Calculated properties

| compound | symmetry | theory | remark | result | lab value |
|---|---|---|---|---|---|
| CrMo3B4 | Amm2 | DFT (r2SCAN) | - | site-projected magnetic moment of Cr 1.80 μB | - |
| PbAg4Cl6 | Cm | r²SCAN+rVV10 | - | mean atomic volume 23.2 A^3/atom | - |
| H-type La2Si2O7 | P-1 | DFT (r2SCAN) | - | lanthanum 5d occupation number per atom 1.1; normalized first moment of the occupied La 5d projected density of states about the VBM -2.58 eV; lanthanum 4f occupation number per atom 0.2; normalized first moment of the occupied La 4f projected density of states about the VBM -1.62 eV; silicon 3p occupation number per atom 0.9; normalized first moment of the occupied Si 3p projected density of states about the VBM -3.79 eV | - |
| TmLaS3 | Pnma | r²SCAN shifted to the HSE06 gap | 4f levels left out | calculated energy difference ΔE (absorption onset minus band gap) 0.90 eV; photon energy at which the direct absorption coefficient reaches 10 μm⁻¹ 3.53 eV; α_direct at λ = 589 nm 0.21 per μm; ideal PCE at 0.5 μm absorber thickness (direct transitions only) 10.0 % | - |
| In2SrI4 | C2/m | r²SCAN+rVV10 | - | abs(C_Q) for In 23.1 MHz; highest In NQR frequency 3.54 MHz | - |
| VAg3F8 | C222 | DFT (r2SCAN) | - | hole mass parallel to the c-axis 1.6 m0; hole effective mass along the a axis 2.7 m0; hole effective mass along [010] 6.6 m0 | - |
| NiAg2F6 | P4_2/mnm | hybrid DFT (HSE06) | - | calculated E_g 1.37 eV | - |
| Zr3Rb4Te16 | C2/c | r²SCAN+rVV10 shifted to the HSE06 gap | - | n(0) 3.15; ε_∞ 9.91; 589 nm refractive index 4.07; long-wavelength birefringence 0.666; birefringence Δn at 589 nm 1.272; photon energy at which the direct absorption coefficient reaches 1 μm⁻¹ 1.62 eV | - |
| In6IBr5 | C2/m | r²SCAN+rVV10 | - | conduction-band effective mass 0.26 m0 | - |
| InLuO3 | P6_3cm | DFT (r2SCAN) | - | mean Bader atomic volume of lutetium 12.0 Å^3; mean Bader atomic volume of indium 13.3 Å^3; mean Bader atomic volume of oxygen 14.1 Å^3 | - |
| Ti3Cu2 | I4/mmm | DFT (r2SCAN) | - | reflectivity at 450 nm 54 %; reflectivity at 550 nm 53 %; reflectivity at 633 nm 58 %; reflectivity at 650 nm 57 % | - |
| tetragonal antiperovskite Li2OHCl | - | r²SCAN+rVV10 | - | mean atomic volume 11.2 A^3/atom | - |
| Sn3Au8Ca | R3m | DFT (r2SCAN) | - | ħω_p 3.10 eV; v_F,rms 5.11 ×10⁵ m/s; resistivity–mean free path product (ρλ) 28.6 ×10⁻¹⁶ Ω m²; minimum unscreened plasma frequency 3.01 eV; largest principal plasma frequency 3.14 eV; product of resistivity and electron mean free path along the most favourable axis 28.3 ×10⁻¹⁶ Ω m² | - |
| Np2RhCs2Se6 | P-1 | r²SCAN+rVV10 | - | average Cs Bader charge 0.79 e; average Rh Bader charge 0.40 e; average Np Bader charge 1.82 e; average Se Bader charge -0.94 e | - |
| PuBO3 | P2_1/m | DFT (r2SCAN) | - | calculated minimum direct band gap 0.59 eV; calculated band gap with SOC 0.39 eV | - |
| Cr4MoTi | F-43m | DFT (r2SCAN) | - | ħω_p (intraband, unscreened) 3.98 eV; position of the lowest plasmon resonance 10.63 eV; percentage of solar radiation absorbed by an opaque slab 37 %; daylight transmittance of a 10 nm film 8 %; mean ε2 over 800–2500 nm (interband only, no Drude term) 37 | - |
| CaY2Al9 | R-3m | DFT (r2SCAN) | - | ħω_p (intraband, unscreened) 3.52 eV; lowest principal unscreened plasma frequency 3.35 eV; position of the lowest plasmon resonance 14.26 eV; −Re(ε)/Im(ε) at a wavelength of 633 nm 0.47; percentage of solar radiation absorbed by an opaque slab 32 %; daylight transmittance of a 10 nm film 17 % | - |
| Ga4La3Si2 | C2/m | DFT (r2SCAN) | - | gallium 4p occupation number per atom 2.2; gallium 4p band centre (filled states only, Fermi level at zero) -2.91 eV; silicon 3p occupation number per atom 2.8; silicon 3p band centre (filled states only, Fermi level at zero) -3.11 eV | - |
| Pu2Cl8F | P-1 | r²SCAN+rVV10 | - | E_f -2.07 eV atom⁻¹ | - |
| Sn3Y2 | P-1 | DFT (r2SCAN) | - | yttrium 4d occupation number per atom 2.2; yttrium 4d band centre (filled states only, Fermi level at zero) -2.26 eV; tin 5s occupation number per atom 1.4; tin 5s band centre (filled states only, Fermi level at zero) -7.53 eV; tin 5p occupation number per atom 2.8; tin 5p band centre (filled states only, Fermi level at zero) -2.76 eV | - |
| SnCu2Sr2 | Immm | DFT (r2SCAN) | - | mean Bader atomic volume of strontium 20.4 Å^3; mean Bader atomic volume of copper 22.9 Å^3; mean Bader atomic volume of tin 37.6 Å^3 | - |
| La3YAl4 | P4/mmm | DFT (r2SCAN) | - | distance between the nearest yttrium and aluminum atoms 3.12 Å; distance between the nearest lanthanum and aluminum atoms 3.29 Å | - |
| Rb2PoI6 | I4/m | r²SCAN+rVV10 | - | distance between the nearest polonium and iodine atoms 3.00 Å; distance between the nearest rubidium and iodine atoms 3.77 Å | - |
| YCrUO6 | P-31c | r²SCAN+U | - | mean Bader atomic volume of yttrium 12.9 Å^3; mean Bader atomic volume of chromium 7.7 Å^3; mean Bader atomic volume of uranium 14.2 Å^3; mean Bader atomic volume of oxygen 14.0 Å^3 | - |
| ScKH2As2O8 | C2/c | hybrid DFT (HSE06) | - | calculated minimum direct band gap 6.22 eV; calculated band gap with SOC 6.15 eV | - |
| ScSrF5 | Immm | DFT (r2SCAN) | - | distance between the nearest scandium and fluorine atoms 1.98 Å; distance between the nearest strontium and fluorine atoms 2.36 Å | - |
| Al5RuFe4 | P4/mmm | DFT (r2SCAN) | - | elastic stiffness constant C11 223 GPa; elastic stiffness constant C12 113 GPa; elastic stiffness constant C13 80.7 GPa; elastic stiffness constant C33 339 GPa; elastic stiffness constant C44 106 GPa; elastic stiffness constant C66 153 GPa | - |
| Rh2ScY | P4/mmm | DFT (r2SCAN) | - | reflectivity at 450 nm 30 %; reflectivity at 550 nm 45 %; reflectivity at 633 nm 55 %; reflectivity at 650 nm 56 % | - |
| FrMgPO4·6H2O | F-43m | DFT (r2SCAN) | - | principal EFG component V_zz at the Fr site 0.00 ×10²¹ V/m²; principal EFG component V_zz at the Mg site 0.00 ×10²¹ V/m²; principal EFG component V_zz at the H site 2.95 ×10²¹ V/m²; H-site field-gradient asymmetry parameter 0.15; abs(C_Q) for H 0.204 MHz; highest H NQR frequency 0.160 MHz | - |
| Y5SrS6 | C2/m | DFT (r2SCAN) | - | Re ε_r at 633 nm wavelength -5.4; optical dielectric constant (imaginary part, 633 nm) 1.4 | - |
| HfSrO3 | P4/mbm | DFT (r2SCAN) | - | E_hull 13 meV per atom; E_coh 6.97 eV atom⁻¹; volumetric mass density 7.61 g/cm^3; formation energy with SOC -3.636 eV atom⁻¹ | HfSrO3 (Pnma): formation enthalpy -426.26 kcal/mol (298 K); HfSrO3 (perovskite): density 7.74 g/cm³ (from unit-cell volume) |
| NaGaBr4 | Pnma | r²SCAN+rVV10 | - | distance between the nearest gallium and bromine atoms 2.32 Å; distance between the nearest sodium and bromine atoms 2.93 Å | - |